Within r2SCAN, TmNi4B (P6/mmm) is found to have a states at the Fermi level of 0.38 per eV per atom.

Within r2SCAN+rVV10, In2Bi (I4/mmm, no. 139) is found to have a states at the Fermi level of 0.49 per eV per atom.

InGa2 (P63/mmc) was studied in r2SCAN, where its states at the Fermi level equals 0.40 per eV per atom.

Within r2SCAN, Hf2Ni2Al (Cmmm, no. 65) is found to have a states at the Fermi level of 0.62 per eV per atom.

Within r2SCAN+rVV10, LaBi2Sb (P4/mmm, no. 123) is found to have a states at the Fermi level of 0.59 per eV per atom.

Within r2SCAN, CrRu2 (Cm) is found to have a states at the Fermi level of 0.82 per eV per atom.

Within r2SCAN, MgZrPtAg (F-43m) is found to have a states at the Fermi level of 0.63 per eV per atom.

Within r2SCAN, hcp Mg (P63/mmc, no. 194) is found to have a states at the Fermi level of 0.37 per eV per atom.